Simulation summary

r2SCAN gives monoclinic Zn2InOF5 [P21, no. 4] an optical dielectric constant calculated with r2SCAN of 2.77.